Computed values

When Hf$_{9}$ZnSn$_{2}$ (P4/mmm) is calculated with r²SCAN, the elastic shear modulus is 61 GPa and the tensile modulus is 155 GPa. We ran r²SCAN on Ti$_{2}$Ta$_{5}$V$_{2}$Ge$_{3}$C$_{6}$ (P-6m2) and found that its elastic shear modulus is 124 GPa and its tensile modulus is 313 GPa. When Ti$_{6}$SnO (P6$_{3}$/m) is calculated with r²SCAN, the elastic shear modulus is 76 GPa and the tensile modulus is 191 GPa. We ran r²SCAN on Ca3Hf2O7 (Cmc21) and found that its elastic shear modulus is 79 GPa and its tensile modulus is 201 GPa. When Ta$_{3}$C$_{2}$ (R-3m) is calculated with r²SCAN, the elastic shear modulus is 169 GPa and the tensile modulus is 425 GPa. When Ca$_{4}$Bi$_{2}$O$_{9}$ (P6$_{3}$/m) is calculated with r²SCAN, the elastic shear modulus is 34 GPa and the tensile modulus is 90 GPa. We ran r²SCAN on Hf$_{5}$CuAl$_{3}$ (P6$_{3}$/mcm) and found that its elastic shear modulus is 71 GPa and its tensile modulus is 177 GPa. When Sc$_{2}$Mg$_{2}$Pt (I4/mmm) is calculated with r²SCAN, the elastic shear modulus is 38 GPa and the tensile modulus is 95 GPa.